Computed values

An isolated sheet of bismuth selenide was studied in PBEsol (remark: doubtful: two programs disagree under PBEsol), where its hole mass (harmonic mean over directions) equals 0.775 m_e.
An isolated sheet of ScSbSeTe₂ (+2% biaxial strain in its plane) was studied in r2SCAN, where its hole mass (harmonic mean over directions) equals 0.256 m_e, its energy relative to the unstrained cell equals 6.431 meV/atom and its mean in-plane stress, positive in tension equals 1.663 N/m.
sodium hexachlorostannate (Fm3̄m, no. 225) was studied in TPSS (remark: doubtful), where its hole mass (harmonic mean over directions) equals 1.557 m_e.
Within r2SCAN, rutile (titanium dioxide) (-2% biaxial strain in the (001) plane) is found to have a hole mass (harmonic mean over directions) of 1.847 m_e, an energy relative to the unstrained cell of 10.95 meV/atom and a mean in-plane stress, positive in tension of -8.224 GPa. Experiment gives unstrained TiO2 (anatase, I41/amd) a hole mass of 0.8 m_e (298 K).
PdZnP₄ (Pc, no. 7) was studied in PBEsol, where its hole mass (harmonic mean over directions) equals 0.741 m_e.
Within PBE, In₂GaAlP₄ (Cm, no. 8) is found to have a hole mass (harmonic mean over directions) of 0.237 m_e.
Within r²SCAN+D3(BJ), trigonal tellurium is found to have a hole mass (harmonic mean over directions) of 0.123 m_e. Experiment gives it a hole mass of 0.19 m_e (density-of-states).
Within LAK, In₅Cl₉ (R3̄c, no. 167) (remark: doubtful) is found to have a hole mass (harmonic mean over directions) of 2.885 m_e.
Within PBEsol, cadmium metasilicate (R32, no. 155) (remark: doubtful) is found to have a hole mass (harmonic mean over directions) of 1.266 m_e.
PbCdS₂ (R3m, no. 160) was studied in r2SCAN, where its hole mass (harmonic mean over directions) equals 0.993 m_e.
Within PBEsol, AgCuO (Cmcm, no. 63) (-3% biaxial strain in the (100) plane) is found to have a hole mass (harmonic mean over directions) of 0.959 m_e, an energy relative to the unstrained cell of 8.713 meV/atom and a mean in-plane stress, positive in tension of -3.650 GPa.
WMo₃S₈ (Pmm2, no. 25) (-0.75% biaxial strain in the (010) plane) was studied in GFN1-xTB (tight binding) (remark: doubtful: it relaxed to a cell whose proportions differ from the given one's by over 8%), where its hole mass (harmonic mean over directions) equals 0.993 m_e, its energy relative to the unstrained cell equals 1.252 meV/atom and its mean in-plane stress, positive in tension equals -1.545 GPa.
sodium germanate (Cmc2₁, no. 36) (+2.25% biaxial strain in the (001) plane, other dimensions held) was studied in PBEsol, where its hole mass (harmonic mean over directions) equals 3.370 m_e, its energy relative to the unstrained cell equals 5.907 meV/atom and its mean in-plane stress, positive in tension equals 2.902 GPa.
MgCd2BeS4 (P3m1) was studied in PBE, where its hole mass (harmonic mean over directions) equals 0.524 m_e.
ZrHf₃O₈ (Cmmm, no. 65) (+3.6% shear strain between [001] and [100]) was studied in LDA, where its hole mass (harmonic mean over directions) equals 2.304 m_e.
Within r2SCAN, Li₂TaNbO₆ (R3̄, no. 148) (+2.4% uniaxial strain along [1-100]) (remark: doubtful) is found to have a hole mass (harmonic mean over directions) of 1.944 m_e.
Pb₂ScVO₆ (Amm2, no. 38) (on the lattice of Pb2ScNbO6) was studied in PBEsol, where its hole mass (harmonic mean over directions) equals 0.629 m_e, its shear modulus (Hill average) equals 30.40 GPa, its Young's modulus (Hill average) equals 80.60 GPa, its Poisson's ratio (Hill average) equals 0.326 and its longitudinal speed of sound in a polycrystal equals 4.001 km/s.
Al₂InN₃ (P3̄m1, no. 164) was studied in PBEsol+D3 (remark: doubtful), where its hole mass (harmonic mean over directions) equals 0.776 m_e.
Within WC, TlScF4 (P4/mmm) (remark: doubtful) is found to have a hole mass (harmonic mean over directions) of 1.760 m_e.
Sc4GaN5 (C2/m) was studied in PBE, where its hole mass (harmonic mean over directions) equals 0.439 m_e.
tantalum pentoxide (Pmmn, no. 59) was studied in GLLB-SC, where its hole mass (harmonic mean over directions) equals 2.567 m_e.
Within PBEsol, YScIn₂Al₂N₆ (P3m1, no. 156) (+0.5% uniaxial strain along [0001]) is found to have a hole mass (harmonic mean over directions) of 0.708 m_e, an energy relative to the unstrained cell of 0.293 meV/atom and a uniaxial stress, positive in tension of 1.860 GPa.
W₂Se₃S (Cm, no. 8) (+3% biaxial strain in the (100) plane) was studied in r²SCAN+rVV10, where its hole mass (harmonic mean over directions) equals 0.681 m_e, its energy relative to the unstrained cell equals 26.78 meV/atom and its mean in-plane stress, positive in tension equals 6.891 GPa.
Within PBEsol, calcium metaniobate (P4₂/mnm, no. 136) (-3.6% biaxial strain in the (001) plane) is found to have a hole mass (harmonic mean over directions) of 2.192 m_e, an energy relative to the unstrained cell of 33.80 meV/atom and a mean in-plane stress, positive in tension of -12.03 GPa.
zinc selenide (R3m, no. 160) was studied in PBE+D4, where its hole mass (harmonic mean over directions) equals 0.244 m_e. In experiments on ZnSe (F-43m), the hole mass is 0.6 m_e (density-of-states).
Within PBEsol, K₄Ag₂AsBi (Amm2, no. 38) is found to have a hole mass (harmonic mean over directions) of 1.500 m_e, a shear modulus (Hill average) of 9.59 GPa, a Young's modulus (Hill average) of 24.74 GPa, a Poisson's ratio (Hill average) of 0.290 and a longitudinal speed of sound in a polycrystal of 2.755 km/s.
Within PBE, Ga₅P₃As₂ (I4̄m2, no. 119) is found to have a hole mass (harmonic mean over directions) of 0.147 m_e.
high quartz (silica) (+3% uniaxial strain along [0001], other dimensions held) was studied in r2SCAN (remark: doubtful), where its hole mass (harmonic mean over directions) equals 2.504 m_e.
Within rev-vdW-DF2, WMoO₆ (Pmc2₁, no. 26) (+0.5% biaxial strain in the (001) plane) is found to have a hole mass (harmonic mean over directions) of 1.761 m_e, an energy relative to the unstrained cell of 0.538 meV/atom and a mean in-plane stress, positive in tension of 1.457 GPa.
Within PBE+D3, Ge3SiO8 (R-3) (-1.6% uniaxial strain along [1-100]) is found to have a hole mass (harmonic mean over directions) of 0.828 m_e.
Within LDA, RbLaF₄ (R3̄m, no. 166) (+1.6% biaxial strain in the (0001) plane) (remark: doubtful) is found to have a hole mass (harmonic mean over directions) of 4.121 m_e.
Within LDA, Cd₈SSe₇ (Pm, no. 6) is found to have a hole mass (harmonic mean over directions) of 0.165 m_e.